crystal  space group  method  result
Pt2CuCd  P4/mmm  DFT-r2SCAN  ρ_calc 15.50 g cm⁻³; energy relative to the most stable decomposition products 16 meV/atom; atomization energy per atom 4.36 eV atom⁻¹; electronic DOS g(E_F) 0.36 per eV per atom
LiPtAl2  Fm-3m  the RPA on formation and cohesion (on PBE's orbitals)  compound formation energy from RPA total energies -0.85 eV atom⁻¹
LaPtAl4Si2  P4/mmm  DFT-PBE  ρ_calc 5.55 g cm⁻³; energy relative to the most stable decomposition products -40 meV/atom; atomization energy per atom 4.73 eV atom⁻¹; electronic DOS g(E_F) 0.30 per eV per atom
NiTaO4  P2_1/c  r2SCAN+U  ρ_calc 7.82 g cm⁻³; energy relative to the most stable decomposition products 107 meV/atom